Simulation summary

Calculations on the aqueous cleavage of the Si-Si bond of SiH2(OH)-Si(GeH3)3 (a cluster model of SiGe) by water (3 further explicit waters, in pure water, an alternative to the lowest path found, associative path) with LC-ωPBE-D3(BJ)/SMD//B3LYP-D4 (remark: this method missed its lab check) yield a Gibbs energy of activation at 25 °C taken as the largest increase from the reactants or any preceding minimum of 102.7 kJ mol⁻¹. Calculations on the Si–H bond-breaking reaction of Si(GeH3)2F–H, a cluster model for SiGe, with OH⁻(aq) (associative attack at 1 molar etchant, with 3 more water molecules included explicitly) with ωB97M-V/SMD//B3LYP-D4 (remark: this method missed its lab check) yield a Gibbs energy of activation at 25 °C taken as the largest increase from the reactants or any preceding minimum of 62.9 kJ mol⁻¹ and a log10(k_Eyring/s⁻¹) per bond at 25 °C with 1 mol/L etchant of 1.8. With r²SCAN-D4/SMD//B3LYP-D4, we obtain for Si(OSiH3)2(CH3)–OSiH3 + H2SO4 (aqueous Si–O cleavage, low-k organosilicate cluster model) (reactants plus 3 explicit H2O, preformed etchant complex conc. 1 M, associative mechanism) (remark: this method missed its lab check) a Gibbs energy of activation at 25 °C taken as the largest increase from the reactants or any preceding minimum of 87.8 kJ mol⁻¹ and a log10(k_Eyring/s⁻¹) per bond at 25 °C with 1 mol/L pre-associated etchant of -2.6. With LC-ωPBE-D3(BJ)/SMD//B3LYP-D4, we obtain for the aqueous oxidation of the Si-Si bond of Si(OH)3-SiH3 (a cluster model of silicon) by ClO⁻ (3 further explicit waters, etchant at 1 mol/L, one-step oxidation) (remark: this method missed its lab check) a Gibbs energy of activation at 25 °C taken as the largest increase from the reactants or any preceding minimum of 43.5 kJ mol⁻¹ and a log10(k_Eyring/s⁻¹) per bond at 25 °C with 1 mol/L etchant of 5.2. Calculations on acid-assisted Si–F hydrolysis of Si(OH)F2-F in water (acid: H3O⁺) (associative attack at 1 molar etchant, with 3 more water molecules included explicitly) with ωB97M-V/SMD//B3LYP-D4 (remark: this method missed its lab check; probably too high, as the hydronium must stay beside the bond) yield a Gibbs energy of activation at 25 °C taken as the largest increase from the reactants or any preceding minimum of 76.8 kJ mol⁻¹, a log10(k_Eyring/s⁻¹) per bond at 25 °C with 1 mol/L etchant of -0.7 and a log_10 of the second-order transition-state theory rate constant per bond in M⁻¹ s⁻¹ (25 °C, dilute limit) of -0.7. With PBE0-D3(BJ)/SMD//B3LYP-D4, we obtain for In–As bond cleavage in In(OH)2(H2O)-AsH2 (a cluster model of InAs) by OH⁻ in aqueous solution (1 M etchant, +3 explicit H2O, hydrolytic cleavage) (remark: this method missed its lab check; the metal has fewer neighbors than in many solids, so may react far more easily than its film; the metal may hold too few waters; ωB97M-V's barriers on metals are below measured ones) a Gibbs energy of activation at 25 °C taken as the largest increase from the reactants or any preceding minimum of 115.8 kJ mol⁻¹ and a log10(k_Eyring/s⁻¹) per bond at 25 °C with 1 mol/L etchant of -7.5. Calculations on the aqueous cleavage of the Si-Si bond of SiH(OSiH3)2-SiH3 (a cluster model of silicon's native oxide) by HF (associative attack at 1 molar etchant, with 3 more water molecules included explicitly) with ωB97M-V/C-PCM//B3LYP-D4 (remark: this method missed its lab check) yield a Gibbs energy of activation at 25 °C taken as the largest increase from the reactants or any preceding minimum of 104.9 kJ mol⁻¹ and a log10(k_Eyring/s⁻¹) per bond at 25 °C with 1 mol/L etchant of -5.6. Calculations on the oxidation of the Ge–Si bond in SiGe (modeled as a Ge(SiH3)(OH)2-SiH3 cluster) by H2O2 together with F⁻ in aqueous solution (multi-step oxidation pathway, 3 extra explicit waters, 1 mol L⁻¹ pre-associated etchant) with ωB97M-V/SMD//B3LYP-D4 (remark: this method missed its lab check; ωB97M-V's barriers for Ge and SiGe are far above those from measured etch rates) yield a Gibbs energy of activation at 25 °C taken as the largest increase from the reactants or any preceding minimum of 69.4 kJ mol⁻¹ and a log10(k_Eyring/s⁻¹) per bond at 25 °C with 1 mol/L pre-associated etchant of 0.6. Calculations on hydrolysis of the Ge–Si bond in the SiGe cluster model Ge(OH)3-SiH3 by H2O in aqueous solution (alt. to lowest path found, direct mechanism with no adduct intermediate, pure H₂O, 3 additional explicit H₂O) with ωB97M-V/C-PCM//B3LYP-D4 (remark: this method missed its lab check; ωB97M-V's barriers for Ge and SiGe are far above those from measured etch rates) yield a Gibbs energy of activation at 25 °C taken as the largest increase from the reactants or any preceding minimum of 182.5 kJ mol⁻¹. Calculations on the aqueous cleavage of the Si-F bond of Si(OSiH3)(OH)2-F (a cluster model of fluorinated SiO2) by water (alternative associative route rather than the lowest found, in neat water with 3 additional explicit waters) with PBE0-D3(BJ)/SMD//B3LYP-D4 (remark: this method missed its lab check) yield a Gibbs energy of activation at 25 °C taken as the largest increase from the reactants or any preceding minimum of 72.3 kJ mol⁻¹. With LC-ωPBE-D3(BJ)/SMD//B3LYP-D4, we obtain for the aqueous cleavage of the Si-O bond of SiF2-O in the ring SiF2O(SiH2O)2 (a cluster model of strained SiO2) by F⁻ (associative attack at 1 molar etchant, with 3 more water molecules included explicitly) (remark: this method missed its lab check) a Gibbs energy of activation at 25 °C taken as the largest increase from the reactants or any preceding minimum of 32.8 kJ mol⁻¹ and a log10(k_Eyring/s⁻¹) per bond at 25 °C with 1 mol/L etchant of 7.0. Calculations on Cl2 oxidation of the Ge–Ge linkage of Ge(GeH3)(OH)2-GeH3 (a molecular model of germanium) in water (one-step oxidation pathway at c_etchant = 1 M, model with 3 additional explicit H₂O) with ωB97M-V/C-PCM//B3LYP-D4 (remark: this method missed its lab check; ωB97M-V's barriers for Ge and SiGe are far above those from measured etch rates) yield a Gibbs energy of activation at 25 °C taken as the largest increase from the reactants or any preceding minimum of 94.7 kJ mol⁻¹ and a log10(k_Eyring/s⁻¹) per bond at 25 °C with 1 mol/L etchant of -3.8. With ωB97M-V/C-PCM//B3LYP-D4, we obtain for the oxidation of the Ge–Si bond in the SiGe cluster model GeH(SiH3)(OH)-SiH3 by H2O2 in aqueous solution (1 M etchant, +3 explicit H2O, multi-step oxidation) (remark: this method missed its lab check; ωB97M-V's barriers for Ge and SiGe are far above those from measured etch rates) a Gibbs energy of activation at 25 °C taken as the largest increase from the reactants or any preceding minimum of 84.7 kJ mol⁻¹ and a log10(k_Eyring/s⁻¹) per bond at 25 °C with 1 mol/L etchant of -2.0. With PBE0-D3(BJ)/SMD//B3LYP-D4, we obtain for the aqueous cleavage of the Si-O bond of Si(OH)3-OSiH3 (a cluster model of SiO2) by OH⁻ (no further explicit waters, etchant at 1 mol/L, associative path) (remark: this method missed its lab check; with so few waters the separated reactants lie too high, so the etchant seems too reactive) a Gibbs energy of activation at 25 °C taken as the largest increase from the reactants or any preceding minimum of 58.7 kJ mol⁻¹ and a log10(k_Eyring/s⁻¹) per bond at 25 °C with 1 mol/L etchant of 2.5. With ωB97M-V/SMD//B3LYP-D4, we obtain for Ge–O bond cleavage by aqueous Cl⁻ in Ge(OH)3-OSiH3 (a cluster model of SiGe oxide) (associative attack at 1 molar etchant, with 3 more water molecules included explicitly) (remark: this method missed its lab check) a Gibbs energy of activation at 25 °C taken as the largest increase from the reactants or any preceding minimum of 80.0 kJ mol⁻¹, a log10(k_Eyring/s⁻¹) per bond at 25 °C with 1 mol/L etchant of -1.2 and a log_10 of the second-order transition-state theory rate constant per bond in M⁻¹ s⁻¹ (25 °C, dilute limit) of -1.2. Calculations on the Si-N bond-breaking reaction in wet etching of silicon nitride by aqueous F⁻ (cluster model Si(NHSiH3)F2-NHSiH3) (associative attack at 1 molar etchant, with 3 more water molecules included explicitly) with ωB97M-V/C-PCM//B3LYP-D4 (remark: this method missed its lab check; ωB97M-V's Si-N barriers are far below those from measured etch rates) yield a Gibbs free energy barrier at 25 °C (largest rise from the reactants or any preceding minimum, including off-path minima) of 60.3 kJ mol⁻¹ and a log10(k_Eyring/s⁻¹) per bond at 25 °C with 1 mol/L etchant of 2.2.